Simulation summary

Task: estimate the RPBE result for Mo substituting for Cu at the Σ5 (310)[001] symmetric tilt grain boundary in fcc Cu (one Mo atom per 0.20 nm² of boundary, pulled along its normal at 0 K with the lateral lattice held, 40-site bicrystal 3.6 Å across at its narrowest with boundaries 12 Å apart, strain counted from the clean bicrystal's length, tension positive).
Answer: normal traction at 0% strain 0.1 GPa, normal traction at 3% strain 4.3 GPa, normal traction at 6% strain 7.8 GPa, normal traction at 9% strain 10.8 GPa, normal traction at 12% strain 13.0 GPa and normal traction at 15% strain 14.7 GPa